DFT results

ordered In₀.₄Al₀.₆N in R3m, rhombohedral, external pressure of 5 GPa by r2SCAN -> lowest optical phonon at the zone centre (negative if imaginary) 61.46 cm⁻¹, mean electronic relative permittivity 5.308, long-wavelength refractive index (mean over directions) 2.304
ordered Al₀.₇₅In₀.₂₅Sb in P4̄3m, cubic by PBEsol -> highest zone-centre vibration of the computed cell 319.4 cm⁻¹, energy of mixing from InSb and AlSb in the F-43m structure 5.990 meV/atom
ordered Sn₀.₂₅Si₀.₂₅Ge₀.₅ in P4̄m2, tetragonal, biaxial ε∥ = -2.25%, (001) plane by GFN1-xTB (tight binding) -> volume 24.8 Å³ per atom
CsIF6 in R-3, +1% biaxial strain in the (10-10) plane by PBEsol -> lowest optical phonon at the zone centre (negative if imaginary) 25.49 cm⁻¹, mean electronic relative permittivity 2.327, long-wavelength refractive index (mean over directions) 1.526
VFe4AlSi2 in R-3m, -2.25% biaxial strain in the (10-10) plane by r²SCAN+rVV10 -> energy relative to the unstrained cell 20.09 meV/atom, mean in-plane stress, positive in tension -14.04 GPa
Ca₂TaNO₃ in Cmcm, orthorhombic by PBEsol -> bulk modulus 143 GPa
CaSeO4 in I41/amd by GW (G0W0 from HSE06) -> calculated smallest direct gap 7.620 eV
Ga2Te3 in I41md by optPBE-vdW -> volume 36.6 Å³ per atom
TiNiIn₅ in P4/mmm, tetragonal by HSE12 (remark: without LO-TO splitting) -> highest zone-center phonon 198 cm⁻¹
NbFe2 in I4/mmm by optB88-vdW -> magnetic moment 1.17 μB per atom
BeZnSi₂Sb₄ in I4̄, tetragonal by r2SCAN (remark: doubtful) -> mean electronic relative permittivity 13.20, long-wavelength refractive index (mean over directions) 3.633
Sr2AlAsO6 in Fm-3m, +1% uniaxial strain along [111] by r2SCAN -> volume 10.8 Å³ per atom
Mg2CdZnO4 in P-4m2, at 8 GPa by evGW0@r²SCAN -> calculated band gap 3.65 eV
TaNb₅S₆ in P3̄1m, trigonal by r2SCAN (remark: without LO-TO splitting) -> highest zone-center phonon 377 cm⁻¹
Lu₂Nb₂S₃O₅ in P1, triclinic by r2SCAN -> mean electronic relative permittivity 6.782, long-wavelength refractive index (mean over directions) 2.604
In₂TeSSe in Cc, monoclinic by PBEsol -> lowest optical phonon at the zone centre (negative if imaginary) 29.89 cm⁻¹, mean electronic relative permittivity 6.193, long-wavelength refractive index (mean over directions) 2.489